First-principles data

| formula | case | theory | remark | equilibrium charge state for any Fermi level position in the Si gap [e] |
|---|---|---|---|---|
| a regular Si-Si bond with added 2 F near the interface of SiO2 on Si(001) (model 2) | 1.9 Å into the Si from interface 1 | HISS | one site in one model; shallow levels aren't counted | 0.00 |